Computed values

According to r²SCAN, an O atom (bonded to 1 Ga and 2 Zn; 3.90 Å from the defect) at interstitial H (charge +1; as a hydroxyl; nearest metals Ga at 2.4 Å, Ga at 2.5 Å, Ga at 2.6 Å, Zn at 2.9 Å and Zn at 3.1 Å) in amorphous Ga-Zn oxide (Ga:Zn = 1:1) (remark: such values missed their lab check; a learned potential made the glass; includes a lasting rearrangement of the glass; the sign means little, as η is near 1) has a ¹⁷O NMR quadrupolar coupling parameter C_Q of 3.87 MHz and a quadrupolar asymmetry of 0.95.